First-principles data

1. K4CuO4 (space group C2/m): r2SCAN formation energy -1.17 eV/atom
2. beta-VTeO<sub>4</sub>: r2SCANh calculated band gap 2.92 eV
3. KNaCu2O4 (space group P2/m): r2SCAN+rVV10 volume 12.4 Å³/atom
4. MnGe4Te5 (space group P3m1): r2SCAN calculated band gap 0.30 eV